Si dangling bond (backed by three O) with Al in place of the Si near the interface of SiO2 on Si0.75Ge0.25(001) strained to Si, within non-crystalline SiO2, 3.6 Å from interface no. 2 by HSE06 (remark: one site in one model; a hybrid's energy for a metal is a doubtful reference; not checked against measurements) → passivation reaction energy (negative if exothermic) exchanging atoms with fcc Al and Si (Fermi level at mid-gap of Si0.75Ge0.25) -2.11 eV